We ran LAK on r2SCAN geometries on a Ga atom (bonded to 4 O; 3.18 Å from the defect) at interstitial H (charge -1; as H on metal; nearest metals Ga at 1.7 Å, Zn at 1.8 Å, Ga at 2.9 Å, Zn at 2.9 Å and Ga at 3.2 Å) in InGaZnO4 in the amorphous state (remark: such values missed their lab check; a learned potential made the glass; usually not the lowest form at this charge) and found that its quadrupole coupling C_Q of ⁷¹Ga is -10.1 MHz.